transition-state theory on optB88-vdW//r2SCAN+rVV10 (no better than guessing on published processes) run on bare Ru(0001) as against amorphous Al₂O₃ with 7.2 × 10¹⁴ OH/cm², initial uptake of isopropoxodimethylaluminium after the inhibitor acetic acid (100 Pa; a layer with a one-molecule gap in each cell wherever it stays), at 10 Pa precursor (remark: r2SCAN+rVV10 missed its lab check on sticking probabilities; first steps on ideal surfaces, not a film's selectivity; one patch of a glass that a learned potential made; the slab has a lower form; this approach missed its lab check on selectivity; uptake on Al2O3 may be too low; uptake on Ru(0001) may be too low) finished: log10 of the uptake rate on Ru(0001) over that on Al2O3 (250 °C) = 4.3